First-principles data

ordered Zr₀.₅Ti₀.₅O₂ (I4₁md), neutral Zr-site vacancy (V(Zr)), 36-atom simulation cell / r2SCAN meta-GGA (remark: doubtful) / maximum local spin moment: 0.948 Bohr magnetons
MgLa2IrO6 (P21/c), (010) surface, 5.6 Å film / HSE06 hybrid DFT / maximum local spin moment: 0.541 Bohr magnetons
ordered Hf₀.₅Zr₀.₅S₂ (Cm) / r2SCAN+D3(BJ) / average distance d_avg from Zr to the 6 nearest atoms: 2.560 Å / average distance d_avg from Hf to the 6 nearest atoms: 2.537 Å
Hf₂Zr₂TaS₁₀ (P3̄m1), neutral Zr-site vacancy (V(Zr)), 45-atom simulation cell / r2SCAN+D3(BJ)-ATM / D(E) averaged from about 0.4 eV below to about 0.4 eV above EF: 0.365 states/eV per atom
kesterite CZTSe (I4̄), Re substituting for Cu (Re(Cu)) (site 1 of 2), 1-in-10 replacement / optB88-vdW (remark: doubtful: it includes the strain energy of another functional's geometry) / substitution energy E_sub: 2.80 eV
ordered BaCuCrTe₂.₅S₀.₅ (Pm) / r2SCAN meta-GGA / crystal density: 5.922 g/cc / mean NN distance: 2.714 Å / cell parameter a: 7.995 Å / length of lattice vector b: 4.151 Å / c-axis lattice parameter: 10.52 Å / interaxial angle β in the conventional cell: 109.3 degrees
RaBr₄ (P1̄) / GGA-PBEsol / enthalpy of formation: -1.49 eV per atom
YHOS (P2₁/m), Zr substituting for Y (Zr(Y)), 1-in-8 replacement / GAM / total magnetic moment per cell: 0.999 Bohr magnetons / maximum local spin moment: 0.595 Bohr magnetons